HSE06 gives a Cu dopant on a Ti site in tetragonal barium titanate (with the pure elements as reservoirs) (remark: the perfect host is probably unstable at 0 K; not converged with the cell's size; a hybrid suits this metal reservoir poorly; not checked against measurements) an energy of formation for net charge +1 with the electron chemical potential at the VBM of 9.93 eV.

r²SCAN with HSE06 band edges predicts that a P dopant on an O site in YAG (YAG) (in the growth that favours it most, with chemical potentials relative to the elements of -0.05 eV for P and -4.25 eV for O) (remark: an unsure finite-size correction; not checked against measurements) has an energy of formation for net charge +7 with the electron chemical potential at the VBM of -11.85 eV.

r²SCAN with HSE06 band edges gives a K dopant on a Ta site in orthorhombic tantalum(V) nitride (on the 8f site with 6 N neighbours at a mean 2.09 Å, with chemical potentials relative to the elements of -0.75 eV for K and -1.68 eV for Ta) (remark: a lower state may be missing; not converged with the cell's size; not checked against measurements) an energy of formation for net charge 0 with the electron chemical potential at the VBM of 7.62 eV, an energy of formation for net charge -1 with the electron chemical potential at the VBM of 8.60 eV and an energy of formation for net charge -4 with the electron chemical potential at the VBM of 13.04 eV.

r²SCAN with HSE06 band edges gives Co in an interstitial position in alpha-calcium fluoride (in the growth that favours it most, with chemical potentials relative to the elements of 0 eV for Co) (remark: a lower state may be missing; the defect may not keep this charge in a larger cell; an unsure finite-size correction; not checked against measurements) an energy of formation for net charge +4 with the electron chemical potential at the VBM of -6.25 eV.